First-principles data

Within r2SCAN+rVV10, 4H-SiC(0001), with one H on each top Si atom, after replacing 3.1 H per nm² by F (0.98 nm² cell) (remark: on the hexagonally stacked one of this polytype's two terraces) is found to have a number of broken back bonds per cell of 0.0.
Within transition-state theory with Eckart tunneling on ωB97M-V//ωB97X-D3(BJ), the protolytic cleavage of a ligand from MoF6 by HN(CH3)2 yielding Mo(N(CH3)2)F5 and HF in the gas phase (remark: this method missed its lab check on rates) is found to have a log10 of the reaction efficiency k/k_coll at 100 °C in the high-pressure limit of -12.5, a log10 of the reaction efficiency k/k_coll at 200 °C in the high-pressure limit of -10.9, a log10 of the reaction efficiency k/k_coll at 300 °C in the high-pressure limit of -9.9 and a log10 of the reaction efficiency k/k_coll at 400 °C in the high-pressure limit of -9.2.
Within optB88-vdW//r2SCAN+rVV10, benzotriazole adsorbed on bare Cu(111) (0.88 nm² cell) (remark: not checked against measurements) is found to have a molecular adsorption energy, E(surface + molecule) − E(surface) − E(molecule) of -0.88 eV.
A B-for-Si substitution in sinoite (disilicon dinitride oxide) (charge 0, spin 1/2, about C1 symmetry, nucleus: B with 1 O at 1.45 Å and 3 N at 1.56 to 1.70 Å, part of the defect, 1.7 Å from the atom with the most spin) was studied in hybrid DFT (HSE06) (remark: in a test radical the isotropic part was over 25% off the all-electron value), where its principal ¹¹B hyperfine coupling constant of smallest magnitude equals -8.09 MHz, its ¹¹B principal hyperfine component A2 (intermediate in magnitude) equals -12.6 MHz, its ¹¹B hyperfine tensor eigenvalue of largest magnitude equals -13.7 MHz and its core-polarization correction to the ¹¹B Fermi-contact hyperfine coupling equals 1.67 MHz.
the decomposition of adsorbed SiH3N(C(CH3)(NCH3))(CH3) to adsorbed SiH2N(C(CH3)(NCH3))(CH3) and an adsorbed hydrogen atom on the silicon-terminated (111) surface of CoSi2 was studied in RPBE//rev-vdW-DF2 (remark: the saddle is mainly another motion than the bond's breaking; the reactant is unbound in this method, so this means little), where its transition-state energy relative to the adsorbed reactant equals 0.52 eV.
A vacancy of In next to a vacancy of O in InGaZnO4 (P2/m) (Ga and Zn ordered in rows, charge 0, spin 1/2, on the In site with 6 O at a mean 2.19 Å and the O site with 3 In and 1 Zn at a mean 2.12 Å, about Cs symmetry, nucleus: Zn with 5 O at 1.97 to 2.20 Å, 2.02 Å from the atom with the most spin) was studied in hybrid DFT (HSE06), where its CQ(⁶⁷Zn) equals -7.58 MHz, its quadrupolar asymmetry parameter ηQ equals 0.56, its N↑ − N↓ in the atom's Voronoi cell equals 0.007 electrons, its spin-up minus spin-down s occupation in the atom's PAW sphere equals -0.004 electrons, its p-orbital spin population in the atom's PAW sphere equals -0.004 electrons and its atomic d spin population ρd (PAW sphere) equals 0.015 electrons.
the reaction TiCpCl* → TiCl* + (Cp)* on Si-terminated TiSi(210) (axes b < c < a) was studied in harmonic transition-state theory on RPBE//rev-vdW-DF2 (remark: DFT didn't follow the whole path), where its log10 of the rate constant of the forward reaction in s⁻¹ at 200 °C equals -5.1, its log10 of the rate constant of the forward reaction in s⁻¹ at 300 °C equals -1.8, its log10 of the rate constant of the forward reaction in s⁻¹ at 400 °C equals 0.5 and its log10 of the reverse rate constant in s⁻¹ at 300 °C, per site at unit coverages equals 10.2.
the gas-phase dissociative electron attachment e⁻ + Ti(NH2)2(NMe2) → Ti(NH2)(NMe2) + NH2⁻ was studied in r2SCAN-D4//ωB97X-D3(BJ) (remark: not checked against measurements; a structure keeps a stray imaginary mode), where its 0 K thermochemical threshold energy equals 3.45 eV.
Within scalar-relativistic Hartree-Fock, an isolated pair of neutral Ca and Ba atoms (lowest electronic state found, relative to the separate atoms) (remark: not checked against measurements; the basis may hold a barely bound electron too tightly) is found to have a potential energy of interaction with the atoms 0.6 Å apart of 1067.4 eV.
An O atom (bonded to 2 Si at 1.61 to 1.67 Å with an angle of 139°; 3.3 Å from the defect's centre; 0.7 Å into the amorphous SiO2 from the Si/SiO2 interface at the channel's upper face) at a Si dangling bond (backed by three Si, a centre of the Pb family) (charge 0; spin moment 1 μB; 0.8 Å into the Si from the Si/SiO2 interface at the channel's upper face) in a stack of HfO2/SiO2/Si(110) was studied in HSE06 ΔSCF (remark: atoms' shifts narrowly missed their lab check; one small model of the interface; the mean of any spin-split line), where its ΔBE of O 1s (reference: mean line inside the a-SiO2 on top of the channel, defect absent) equals -0.42 eV.
A missing Ni atom in nickel disilicide (NiSi2) (Fm-3m) was studied in DFT (r2SCAN) (remark: not checked against measurements), where its trace of the relaxation volume tensor equals -5.6 Å³, its dE_f/dε for biaxial strain in the (001) plane, tension positive equals 35 meV/% and its formation energy change per unit tensile strain under [100] uniaxial stress equals 10 meV/%.
Within PBEsol on HSE06 geometries, the complex formed by a substitutional Al impurity and the Cr interstitial in elemental silicon-I (charge +1, spin 2, about Cs symmetry, nucleus: Si with 4 Si at 2.33 to 2.36 Å, 4.86 Å from the atom with the most spin, mean of 2 alike) (remark: the isotropic part lacks core polarization) is found to have an isotropic part of the ²⁹Si hyperfine tensor of -5.90 MHz and an axial spin-dipolar term b of the ²⁹Si A-tensor (A∥ = a_iso + 2b) of -0.63 MHz.
Within r2SCAN+rVV10, OH adsorbed on bare monoclinic HfO2(-111) (coverage 0.76 per nm², intact) is found to have a net Bader charge of the adsorbate of -0.70 e, a vacuum level shift ΔE_vac due to adsorption of -0.09 eV and a magnitude of the net Hirshfeld spin moment on the adsorbate of 0.00 μB.
A B-for-Si substitution in beta-trisilicon tetranitride (P63/m) (charge 0, spin 1/2, about Cs symmetry, nucleus: Si with 4 N at 1.73 to 1.74 Å, 3.41 Å from the atom with the most spin, mean of 4 alike) was studied in DD-PBE0 on HSE06 geometries, where its N↑ − N↓ in the atom's Voronoi cell equals 0.000 electrons.
A Ga atom (bonded to 4 O at 1.82 to 1.89 Å) (the higher in coupling of 2 such) in amorphous In-Ga-Zn oxide (In:Ga:Zn = 2:2:1) (defect-free, quenched sample 7) was studied in DFT (r2SCAN) (remark: such values missed their lab check; a learned potential made the glass), where its quadrupole interaction constant C_Q of the ⁷¹Ga nucleus equals 15.8 MHz and its ηQ equals 0.49.
Within r2SCAN+rVV10, In(NMe2)3 adsorbed on hydroxylated bixbyite In2O3(111), with 3.4 bridging OH per nm² (coverage 0.56 per nm², intact) (remark: at best metastable, as a reacted form is lower in r2SCAN+rVV10; a bond of the surface opens) is found to have an E_def(surface) of 1.31 eV, a molecular deformation energy on adsorption of 1.41 eV, an interaction energy of adsorbate and substrate frozen in their adsorbed geometries of -6.04 eV and a non-local dispersion part of the adsorption energy of -0.96 eV.
Within DFT (r2SCAN), F at an interstitial site in amorphous In-Ga-Zn oxide (In:Ga:Zn = 4:2:3 at. ratio) (charge -1, as a fluoride ion, with F bonded to Zn at 2.04 Å, In at 2.13 Å) (remark: a learned potential made the glass) is found to have a highest harmonic wavenumber of the defect with the host atoms frozen of 426 cm^-1 and a Bader partial charge on that fluorine of -0.80 e.
SiCl4 adsorbed on amorphous SiO2 with 4.1 F per nm² (coverage 0.69 per nm², intact) was studied in RPBE-D3//r2SCAN+rVV10 (remark: not checked against measurements; one small patch, and a learned potential made the glass; the surface is metastable, as it has a lower form), where its adsorption energy (negative if bound) equals -0.41 eV.
The reaction H* + H* → H2(g) (recombinative desorption) at two bonded surface atoms (Ga-H and As-H) on otherwise clean (110)-oriented Al0.5Ga0.5As surface (1.36 nm² cell) was studied in ωB97M-V//r2SCAN+rVV10 (remark: not checked against measurements; one random arrangement of the alloy), where its reaction energy ΔEr to the isolated products equals 0.21 eV, its E_rxn, adsorbed final state, no desorption equals 0.10 eV and its product desorption energy equals 0.12 eV.
The reaction Ru(EtCp)2 → C14H17Ru* + H* (by C-H scission; Ru(EtCp)2 = bis(ethylcyclopentadienyl)ruthenium) at a full inhibitor layer of trimethylamine (bound by NMe3 → C3H8N* + ½ H2; 3.2 per nm²) on clean Ru(0001) (1.57 nm² cell) was studied in rev-vdW-DF2//r2SCAN+rVV10 (remark: not checked against measurements), where its ΔE_rxn (separated reactants → adsorbed products) equals -0.05 eV.
the surface reaction MoOCl4(ads) + SiI3(ads) → MoOCl3(ads) + SiClI3(ads) on Si-terminated Mo3Si(110) was studied in rev-vdW-DF2 (remark: this method puts whole depositions too far uphill), where its reaction energy at infinite separation of the adsorbed species equals -0.23 eV.
Within TASK on r2SCAN+rVV10 geometries, 2H-MoS2 (space group P63/mmc) with P replacing 1% of the S atoms (3.7×10²⁰ cm⁻³) (bulk layered crystal, periodic array of neutral dopants, at the undoped r2SCAN+rVV10 lattice, no spin-orbit coupling) (remark: the same calculation in HSE06 missed its lab check; the band edge that is followed isn't the host's outermost in this method) is found to have a theoretical change in Eg with doping (host-like valence edge to host-like conduction edge) of -0.044 eV.
an isolated system of one neutral scandium atom and one neutral iridium atom (lowest electronic state found, relative to the separate atoms) was studied in scalar-relativistic ωB97M-V (remark: not checked against measurements; lacks spin-orbit coupling, which matters here), where its potential energy of interaction with the atoms 1.6 Å apart equals 0.895 eV and its potential energy of interaction with the atoms 1.8 Å apart equals -3.135 eV.
A calcium–fluorine divacancy in calcium difluoride (CaF2) (Fm-3m) (in its lowest form at each charge) was studied in hybrid DFT (HSE06) (remark: the supercell may bias an open shell's anisotropy; not checked against measurements), where its (0/-1) charge transition level above the VBM at -1.5% hydrostatic volume change equals 1.492 eV, its (0/-1) charge transition level above the VBM at +1.5% hydrostatic volume change equals 1.422 eV, its charge transition level ε(0/-1) relative to the VBM at -2% biaxial strain in the (001) plane, most favorable defect orientation equals 1.526 eV, its charge transition level ε(0/-1) relative to the VBM at +2% biaxial strain in the (001) plane, most favorable defect orientation equals 1.369 eV, its CTL (0/-1) from the valence band edge at -1% strain, [110] uniaxial loading, most favourable orientation equals 1.468 eV and its CTL (0/-1) from the valence band edge at +1% strain, [110] uniaxial loading, most favourable orientation equals 1.451 eV.